Calculated properties

We ran r²SCAN+rVV10//rev-vdW-DF2 on the reaction OCHCC(O)O* → CC(O)O* + HCO* on Ir(100) (remark: not checked against measurements) and found that its reaction energy E_rxn, non-interacting separate adsorbates is 0.24 eV.

We ran HSE06-D3(BJ)//r²SCAN+rVV10 on the reaction SiH2Cl2(g) → SiH2Cl* + Cl* (dissociative adsorption; SiH2Cl goes to the N atom and Cl to the In atom) at two bonded surface atoms (bare In and bare N) on bare InN(10-10) surface (1.61 nm² cell) (remark: not checked against measurements) and found that its product energy referenced to the separated reactants is -3.46 eV.

When the etch step COF2(g) → COF (on 1 O and 1 Ti) + F (on 1 Ti) (COF2 breaking its C-F bond) on bare anatase TiO2(001) (1.28 nm² cell) is calculated with HSE06-D3(BJ)//r²SCAN+rVV10 (remark: not checked against measurements; the surface is metastable, as it has a lower form), the energy of reaction, separated reactants to product is -2.95 eV.

We ran RPBE//r²SCAN+rVV10 on the etch step (*Si)(*SiH)SiCl2 + Cl(g) → (*SiH)SiCl3 + *Si• (Cl• breaking the Si-Si back bond; once the site has reacted with 1 HCl) on (110) surface of silicon with one H atop every top-layer Si atom (1.25 nm² cell) (remark: not checked against measurements; other bonds change too; without the halogen atom's spin-orbit coupling) and found that its energy of reaction, separated reactants to product is -3.14 eV.

We ran r²SCAN+rVV10 on the reaction O-H* + O-Zr(NEt2)3* → (O)2Zr(NEt2)2* + HNEt2 (later ligand exchange; following O-H* + Zr(NEt2)4 → O-Zr(NEt2)3* + HNEt2; the grafted Zr is bonded to two O of the surface) on hydroxylated monoclinic ZrO2 (-111) with a bridging OH density of 4.5 nm⁻² (1.33 nm² cell) (remark: not checked against measurements) and found that its ΔE_r (to separated products, best site found) is 0.72 eV and its E_adsorbed products − E_reactants, before desorption is 0.73 eV.

We ran RPBE//rev-vdW-DF2 on cyclo[C(CH3)(O)CHCHCHCH](ads) + O(ads) → cyclo[C(CH3)(O)CHCCHCH](ads) + OH(ads) on Rh(100) (remark: not checked against measurements) and found that its reaction energy E_rxn, non-interacting separate adsorbates is 0.41 eV.

When the reaction AlH2* → AlH* + H* on Al/Cu-terminated η2-CuAl(001) (axes b < c < a) is calculated with rev-vdW-DF2 (remark: this method puts whole depositions too far uphill), the reaction energy E_rxn, non-interacting separate adsorbates is 0.04 eV.

We ran rev-vdW-DF2 on r²SCAN+rVV10 geometries on the reaction Si-Si + NH3 → Si-NH2 + H-Si of one molecule with one Si-Si bond in amorphous SiOₓ with x = 1.75 (modelled as Si40O70) (at one 2.37 Å bond picked for a low transition state, with the attacked Si bonded to 2 O and 2 Si, and the leaving Si to 3 O and 1 Si at angles of 103°, 112° and 117° to the bond) (remark: the same calculation in r2SCAN+rVV10 missed its lab check on reaction energies; the glass is a bond-switching model; other bonds change too) and found that its energy of reaction from the separated gas molecule and glass, negative when energetically favored is 0.10 eV.

We ran RPBE//r²SCAN+rVV10 on the etch step *RuF4 + *F → RuF5(g) (the Ru is an adatom, and takes F from the terrace) on Ru(10-10) whose terrace holds 4.4 F atoms per nm² (0.92 nm² cell) (remark: not checked against measurements; its electronic state is in doubt; r2SCAN+rVV10's magnetism here may be an artefact) and found that its reaction energy to the adsorbed product in its lowest form found is 0.24 eV.

When the reaction Mg-O + HF → Mg-F + H-O of one molecule with one Mg-O bond in amorphous-phase CaMgSi2O6 (at one 1.92 Å bond picked as typical, with the attacked Mg bonded to 4 O, and the leaving O to 1 Si, 1 Mg and 1 Ca at angles of 128° and 133° to the bond) is calculated with r²SCAN+rVV10 (remark: this method missed its lab check on reaction energies; a learned potential made the glass; other bonds change too; the search is unsure in glasses with a metal; the molecule falls apart with no barrier; the attacked bond doesn't fully break), the energy of reaction from the separated gas molecule and glass, negative when energetically favored is -0.46 eV.

We ran r²SCAN+rVV10//rev-vdW-DF2 on NiCl2_ads + Si(CH3)3_ads → NiCl_ads + SiCl(CH3)3_ads over Ni(111) (remark: this method puts whole depositions too far uphill) and found that its reaction energy E_rxn, non-interacting separate adsorbates is 0.98 eV.

When the reaction cyclo[CH(SiCl2)CHCHCHCH]* → cyclo[CH(SiCl)CHCHCHCH]* + Cl* on Si-terminated C49-TiSi2(021) (axes a < c < b) is calculated with RPBE//rev-vdW-DF2 (remark: not checked against measurements), the reaction energy E_rxn, non-interacting separate adsorbates is -0.53 eV.

We ran RPBE//r²SCAN+rVV10 on the reaction O-H* + O-AlMeCl* → (O)2AlCl* + CH4 (later ligand exchange; following O-H* + AlMe2Cl → O-AlMeCl* + CH4; the grafted Al is bonded to one O and one OH of the surface) on hydroxyl-covered (0001) face of hexagonal La2O3 with an areal density of 10.0 OH nm⁻² (1.20 nm² cell) (remark: not checked against measurements) and found that its energy change of reaction, final state = separated products is -0.14 eV, its best-site reaction energy, products separated is -0.85 eV and its E_rxn, adsorbed final state, no desorption is 0.61 eV.

When the reaction Co(tmeda)(C2H4)* → Co(tmeda)* + C2H4* on Co(0001) (tmeda: tetramethylethylenediamine) is calculated with rev-vdW-DF2 (remark: this method puts whole depositions too far uphill), the reaction energy E_rxn, non-interacting separate adsorbates is -0.52 eV.

When the loss of Cl from Al(CH3CH(CH2)CH3)Cl* forming Al(CH3CH(CH2)CH3)* and Cl* over NiAl(100) (Al-terminated) is calculated with optB88-vdW//rev-vdW-DF2 (remark: this method puts whole depositions too far uphill), the reaction energy E_rxn, non-interacting separate adsorbates is -0.54 eV.

We ran optB88-vdW//rev-vdW-DF2 on the reaction Ta(CH3)2(NH2)Cl2* + H* → Ta(CH3)(NH2)Cl2* + CH4* on N-terminated ε-TaN(10-11) (remark: this method puts whole depositions too far uphill; a bond is so stretched that an adsorbate may be little more than its pieces) and found that its reaction energy E_rxn, non-interacting separate adsorbates is 0.02 eV.

When the etch step HF(g) → F (on 1 Ge) + H (on 1 O) (HF splitting its H-F bond, starting over Ge and O) on bare (110)-oriented rutile GeO2 surface (1.07 nm² cell) is calculated with HSE06-D3(BJ)//r²SCAN+rVV10 (remark: not checked against measurements; sensitive to the slab's thickness), the relative energy of the product (separated reactants = 0) is -1.79 eV.

We ran rev-vdW-DF2 on r²SCAN+rVV10 geometries on the reaction Hf-O + H2 → Hf-H + H-O of one molecule with one Hf-O bond in amorphous-phase Hf2Si2O5N2 (mean over 3 typical bonds) (remark: the same calculation in r2SCAN+rVV10 missed its lab check on reaction energies; a learned potential made the glass; the search is unsure in glasses with a metal; at some sites the attacked bond doesn't fully break; at some sites the search may have missed a lower form) and found that its energy of reaction from the separated gas molecule and glass, negative when energetically favored is 1.76 eV.

We ran rev-vdW-DF2 on the reaction Zr(CH3O)(MeCp)(CH3)* → Zr(CH3O)(CH3)* + (MeCp)* on Si-terminated ZrSi2(021) (axes c < a < b) (remark: this method puts whole depositions too far uphill) and found that its reaction energy E_rxn, non-interacting separate adsorbates is 0.80 eV.

When the reaction O-H* + O-Fe(iPr-amd)* → (O)2Fe* + HiPr-amd (later ligand exchange; following O-H* + Fe(iPr-amd)2 → O-Fe(iPr-amd)* + HiPr-amd; the grafted Fe is bonded to one O of the surface; iPr-amd = N,N'-diisopropylacetamidinato) on amorphous SiO2 with a surface OH concentration of 4.1 per nm² (1.45 nm² cell) is calculated with r²SCAN+rVV10 (remark: not checked against measurements; one patch of a glass that a learned potential made), the best-site reaction energy, products separated is 1.22 eV.

When the reaction SiH4* → SiH3* + H* on Mo(321) precovered with 7.2 Cl per nm² (1.11 nm² cell) is calculated with rev-vdW-DF2 (remark: not checked against measurements; an adsorbed state may be short-lived; it may split as it lands), the reaction energy E_rxn, non-interacting separate adsorbates is -1.51 eV.

We ran rev-vdW-DF2//r²SCAN+rVV10 on the reaction O-H* + SiCl4 → O-SiCl3* + HCl (first ligand exchange) on hydroxylated m-HfO2(-111) surface with 2.3 nm⁻² terminal OH, 2.3 nm⁻² bridging OH and 2.3 nm⁻² H2O (1.31 nm² cell) (remark: not checked against measurements) and found that its ΔE_rxn (separated reactants → separated products, best site found) is -0.69 eV.

When the reaction Hf(NH2)Br3* → Hf(HBr)(NH)Br2* on Hf/N-terminated HfN(100) is calculated with rev-vdW-DF2 (remark: this method puts whole depositions too far uphill), the reaction energy E_rxn, non-interacting separate adsorbates is 2.78 eV.

We ran RPBE//rev-vdW-DF2 on Si3H8(a) → SiH3SiH2SiH2(a) + H(a) on Si-terminated Mo3Si(110) predosed to a coverage of 7.4 Br atoms/nm² (1.35 nm² cell) (remark: not checked against measurements; it may split as it lands) and found that its reaction energy E_rxn, non-interacting separate adsorbates is 1.09 eV.

We ran RPBE//rev-vdW-DF2 on the reaction AlH(EtCp)* → AlH* + (EtCp)* on Al/Ru-terminated RuAl(110) (remark: this method puts whole depositions too far uphill; an adsorbate's ring lies on the surface, and has nearly left its metal) and found that its reaction energy E_rxn, non-interacting separate adsorbates is -0.11 eV.

When the etch step (*N)SiF3 + HCl(g) + H2O(g) → *NH + H2O(g) + SiClF3(g) (HCl breaking the last Si-N back bond, with H2O as the proton's relay; once the site has reacted with 2 HF; the site also has a dative bond) on β-Si3N4(0001) terminated with 6.0 NH2/nm² and 6.0 NH/nm² (1.50 nm² cell) is calculated with r²SCAN+rVV10 (remark: not checked against measurements; other bonds change too; the by-product is still bonded; the reference surface relaxed to a lower form), the reaction energy to the adsorbed products, referenced to the separated reactants, excluding desorption is -1.37 eV and the E_des,total (both gaseous products) is 1.37 eV.

When the reaction Co(tmeda)Cl2* → CoCl2* + tmeda* on Co/Si-terminated CoSi2(110) (tmeda: tetramethylethylenediamine) is calculated with rev-vdW-DF2 (remark: this method puts whole depositions too far uphill), the reaction energy E_rxn, non-interacting separate adsorbates is -0.47 eV.

When the reaction Zr(CH3O)(MeCp)2(CH3)* → Zr(CH3O)(MeCp)2(CH2)* + H* on Al-terminated D023-ZrAl3(110) is calculated with r²SCAN+rVV10//rev-vdW-DF2 (remark: this method puts whole depositions too far uphill), the reaction energy E_rxn, non-interacting separate adsorbates is -0.76 eV.

When surface decomposition of CH3N* to CH2N* + H* on the Al termination of Ni2Al3(10-11) is calculated with RPBE//rev-vdW-DF2 (remark: not checked against measurements), the reaction energy E_rxn, non-interacting separate adsorbates is 0.10 eV.

When the reaction SiFN(CH3)2* → SiN(CH3)2* + F* on Si-terminated HfSi(210) (axes b < c < a) is calculated with RPBE//rev-vdW-DF2 (remark: not checked against measurements), the reaction energy E_rxn, non-interacting separate adsorbates is -0.12 eV.

When the reaction Si2H5* → SiH(SiH3)* + H* (decomposition of an adsorbed fragment; the group's H moves to a surface Ge atom that is bonded to its site, and its Si atom bonds to a surface Ge atom that is bonded to its site) at neighbouring atoms of two dimers in one row (Ge-Si2H5 and Ge-H) on Ge(001)-(2×1), bare except at the reaction site (2.56 nm² cell) is calculated with r²SCAN+rVV10 (remark: not checked against measurements), the reaction energy into the product at the optimal site identified is -0.10 eV.

We ran r²SCAN+rVV10//rev-vdW-DF2 on the reaction CC(O)CHC(CF2)O* → CCCHC(CF2)O* + O* on Al/Cu-terminated θ-CuAl2(101) (remark: not checked against measurements) and found that its reaction energy E_rxn, non-interacting separate adsorbates is -0.86 eV.